First-principles data

Compound & Symmetry & System & Method & Remark & Result \\
\hline
ordered In$_{0.75}$Al$_{0.25}$As & P$\bar{4}$3m, No. 215 & Ar$_{\mathrm{i}}$, alloy with an ordered atomic arrangement & DD-RSH-CAM & the carriers may be the host's own; a charge may not be stable; a lower state may be missing; spin-orbit coupling matters here, and is left out; this method missed its lab check & ε(+2/0) − E$_{v}$ 0.24 eV; E$_{c}$ − ε(+2/0) 0.91 eV \\
P on Se's site in free-standing monolayer WSe2 (2H) under 2% biaxial compression & - & - & r2SCAN+rVV10+SOC & depends on the cell's size; a carrier spreads over the cell; such values missed their lab check & ε(0/−1) − E$_{v}$ 0.41 eV; E$_{c}$ − ε(0/−1) 1.02 eV; (0/-1) transition level referenced to vacuum -4.62 eV \\